r2SCAN+U predicts that the manganese iron titanium oxide MnFeTi2O6 in P1 has a ΔHf of -2.7 eV per atom.